Calculated properties

According to PBE, the (110) surface of Pb2SSe (P4/mmm) (9.0 Å film) (remark: doubtful: it includes the strain energy of another functional's geometry) has a surface formation energy of 0.2 J m⁻².